First-principles data

Calculations on an In atom (bonded to 6 O at 2.04 to 2.43 Å) in reduced-density amorphous InGaZnO4 (ρ = 5.24 g cm⁻³) (quenched, defect-free, sample ID 7) with LAK on r²SCAN geometries (remark: such values missed their lab check, which had only other elements; a learned potential made the glass; the sign means little, as η is near 1) yield a quadrupole coupling C_Q of ¹¹⁵In of 193 MHz.

Calculations on niobium replacing silicon in quartz (silica) (#154) (most stable geometry for each charge state) with HSE06 (remark: not checked against measurements) yield a change in formation energy at a hydrostatic volume change of -1.5% (charge +1, Fermi level at the valence band top) of 42 meV, a change in formation energy at a hydrostatic volume change of +1.5% (charge +1, Fermi level at the valence band top) of -37 meV, a change in formation energy at -2% biaxial strain in the (001) plane (charge +1, Fermi level at the valence band top) of 90 meV, a change in formation energy at +2% biaxial strain in the (001) plane (charge +1, Fermi level at the valence band top) of -68 meV, a change in formation energy at -1% strain under uniaxial stress along [100] in the most favourable orientation (charge +1, Fermi level at the valence band top) of -11 meV and a change in formation energy at +1% strain under uniaxial stress along [100] in the most favourable orientation (charge +1, Fermi level at the valence band top) of -26 meV.

Calculations on Sn on Ni's site in NiSi (Pnma) (rich limits set by the pure elements or spontaneous vacancies, ignoring other compounds) with r2SCAN (remark: not checked against measurements) yield a solution energy (Ni-rich, Sn from bulk Sn) of 4.48 eV and a solution energy (Si-rich, Sn from bulk Sn) of 3.54 eV.

With transition-state theory with Eckart tunneling on ωB97M-V//ωB97X-D3(BJ), we obtain for the gas-phase reaction CH3CH2OH + Si(OCH3)(OSiH3)3 → CH3OH + Si(OSiH3)3(OCH2CH3) (second reactant: a molecular model of a methoxy group; surface modeled: silica) (remark: not checked against measurements) a log10 of the rate constant in cm³ molecule⁻¹ s⁻¹ (100 °C, high-pressure limit) of -27.3, a log10 of the rate constant in cm³ molecule⁻¹ s⁻¹ (200 °C, high-pressure limit) of -25.2, a log10 of the rate constant in cm³ molecule⁻¹ s⁻¹ (300 °C, high-pressure limit) of -23.7 and a log10 of the rate constant in cm³ molecule⁻¹ s⁻¹ (400 °C, high-pressure limit) of -22.6.

Calculations on CH2NHC adsorbed on Ru(10-11) with rev-vdW-DF2 yield a shortest bond from adsorbate C to surface Ru of 2.10 Å, a shortest bond from adsorbate N to surface Ru of 2.17 Å, a longest C-N bond length within the adsorbate of 1.48 Å, a N-H bond length within the adsorbate of 1.03 Å and a C-H bond length within the adsorbate of 1.10 Å.

Calculations on the reaction Ir(MeCp)(chd)* → Ir(cyclo[C(CH2)CHCHCHCH])(chd)* + H* on Ir(111) precovered with 5.6 NH per nm² (1.61 nm² cell, chd: 1,3-cyclohexadiene) with optB88-vdW//rev-vdW-DF2 (remark: the same calculation in rev-vdW-DF2 missed its lab check on clean surfaces' barriers; the layer has a lower arrangement that the search missed; the barrier may be too high, as the path starts above the reactants' lowest state; the search may have missed a lower arrangement of the layer; it binds differently on the clean surface) yield an energy of the transition state less that on the clean surface, both relative to the gas of 0.74 eV.

With HSE06 on r²SCAN geometries, we obtain for an In atom (neighbours O at 2.10, 2.11, 2.16, 2.38 and 2.40 Å; H at 1.88 Å; nearest metal Zn at 2.82 Å; 1.88 Å from the defect) at interstitial H (charge -1; as H on metal; nearest metals In at 1.9 Å, Ga at 2.0 Å, Ga at 2.1 Å, Ga at 2.8 Å and Zn at 3.4 Å) in amorphous indium gallium zinc oxide with an atomic ratio of In:Ga:Zn = 4:2:3 (remark: such values missed their lab check, which had only other elements; a learned potential made the glass; usually not the lowest form at this charge) a quadrupole coupling C_Q of ¹¹⁵In of -143 MHz and a field-gradient asymmetry η of 0.56.

With HSE06, we obtain for gold replacing germanium in zinc blende Ge0.5Si0.5 (#216) a zero phonon line (electron capture at charge 0) of 0.61 eV.

With scalar-relativistic r²SCAN, we obtain for a neutral Fe atom interacting with a neutral Se atom in vacuum (lowest state found, V(r)/(Z_1Z_2e²/4πε_0r)) (remark: not checked against measurements) a screening function (0.25 Å apart) of 0.181, a screening function (0.3 Å apart) of 0.142, a screening function (0.35 Å apart) of 0.113, a screening function (0.4 Å apart) of 0.0871, a screening function (0.45 Å apart) of 0.0685 and a screening function (0.5 Å apart) of 0.0550.

With r²SCAN molecular dynamics, we obtain for one impact of a neutral 50 eV Ar atom on adsorbate-free monoclinic HfO2(-111) (incident along the normal, aimed at a point 0.1 Å from the highest Hf atom, on a line that passes 1.69 Å from O at the top and 0.10 Å from Hf 0.9 Å below the top, slab at 0 K) (remark: the pseudopotentials make the closest collision's repulsion too high; one trajectory, not a mean) a kinetic energy of the atoms that stay (at the run's end, after 508 fs) of 9.45 eV, a gain in potential energy (at the run's end, after 508 fs) of 8.25 eV and an energy carried off by the damping that stands for the surrounding solid (at the run's end, after 508 fs) of 11.41 eV.

With HISS, we obtain for scandium at an interstitial site in silicon (M_tot = 1 μ_B at q = +2, M_tot = 2 μ_B at q = +1) (remark: the spin is unsure; such values missed their lab check) a relaxation energy (charge +2, from the geometry of charge +1) of 0.07 eV, a Huang Rhys factor (charge +2, from the geometry of charge +1) of 2.4, an effective phonon energy (charge +2, along the +2/+1 configuration coordinate) of 28 meV, a relaxation energy (charge +1, from the geometry of charge +2) of 0.07 eV, a Huang Rhys factor (charge +1, from the geometry of charge +2) of 2.4 and an effective phonon energy (charge +1, along the +2/+1 configuration coordinate) of 28 meV.

Calculations on the transition state of the gas-phase oxidative addition Rh(EtCp) + SiH2Cl2 → Rh(SiH2Cl)(EtCp)Cl (singlet pathway, elementary step 2 of 2) with ωB97X-D3(BJ) yield a Si-Cl distance (bond that the reaction breaks) of 2.33 Å, a Si-Cl Mayer bond order (bond that the reaction breaks) of 0.62, a Rh-Si distance (bond that the reaction forms) of 2.24 Å, a Rh-Si Mayer bond order (bond that the reaction forms) of 0.78, a Rh-Cl distance (bond that the reaction forms) of 2.41 Å and a Rh-Cl Mayer bond order (bond that the reaction forms) of 0.52.

Calculations on La-doped wurtzite Al0.75Sc0.25N with La on 4.17% of cation sites (zero stress, single Al34Sc12La2N48 SQS, lowest-energy unconstrained switching path found, 48 f.u. reversed) with LDA (remark: not checked against measurements) yield a switching barrier of 71.2 meV per formula unit.

Calculations on multilayer WSe2 with 8 layers in the AbA-BcB-CaC-AbA-BcB-CaC-AbA-BcB configuration (stacking written from the bottom layer up, anion sites capitalized) with LDA (remark: not checked against measurements; the LDA lacks long-range dispersion) yield an interlayer binding energy (per interface) of 12.44 meV/Å².

With PBE0-D3(BJ)//ωB97X-D3(BJ), we obtain for the gas-phase ligand exchange Cu(dmap)2 + AlH3 → CuH(dmap) + AlH2(dmap) (dmap: 1-dimethylamino-2-propoxide) (remark: not checked against measurements) a reaction enthalpy at 298 K of -93.5 kJ/mol.

Calculations on a surface Ru atom (bonded to 6 Al and 4 Ru, and to O of the adsorbate; level with the adsorbate-free surface's top heavy atom) beside intact adsorbed acetic acid on bare (110) face of RuAl (surface coverage 1.00 nm⁻²) with r²SCAN on r²SCAN+rVV10 geometries yield a Bader charge of Ru (ground state) of -1.54 e and a Bader charge of Ru (with the core hole, counting its charge) of -1.41 e.